At the r2SCAN+rVV10 level, ZrICl₂ [#63] shows a formation energy relative to the convex hull of 19 meV per atom, an energy of cohesion of 4.28 eV/atom and a ρ of 3.81 g/cm3.

At the r2SCAN level, TaNb2Sn [P4/mmm] shows an average interband ε₂ between 800 and 2500 nm of 40.

At the r2SCAN level, CuHo₂B₄O₁₀ [#14] (remark: 4f levels left out; 4f moments left out) shows a dE_g/dP of -7.0 meV/GPa, a theoretical bandgap volume deformation potential αV of 1.44 eV, a theoretical logarithmic volume derivative of the minimum direct bandgap of 1.24 eV, a relative change in magnetic moment per unit volumetric strain, (dM/M)/(dV/V) of 0.10 and a bulk modulus of elasticity of 206 GPa.

At the r2SCAN level, ZnRu₂Zr₃ [#123] shows a number of electrons in occupied 4d states per Zr atom of 3.1, an occupied Zr 4d band centre relative to EF of -2.57 eV, a number of electrons in occupied 4d states per Ru atom of 7.4, an occupied Ru 4d band centre relative to EF of -2.84 eV, a number of electrons in occupied 3d states per Zn atom of 9.9 and an occupied Zn 3d band centre relative to EF of -7.44 eV.

According to r2SCAN, Zn₃MgBa₃ [#63] has an electric field gradient Vzz at Mg of -1.48 ×10²¹ V/m², a Mg quadrupolar asymmetry parameter ηQ of 0.60, an abs(CQ) for Mg of 7.10 MHz and a highest zero-field quadrupole resonance frequency of the Mg nuclei of 2.01 MHz.

According to r2SCAN, Sc₂CBi [#194] has a DOS at EF with SOC of 0.29 per eV per atom.

According to r2SCAN+rVV10, Ga₂CdTeSe₃ [#1] has a VB1–VB2 splitting of 0.09 eV.

According to r2SCAN+U, LiCr(CO3)(SO4) [P21] has a VB1–VB2 splitting in the spin channel of the VBM of 0.09 eV.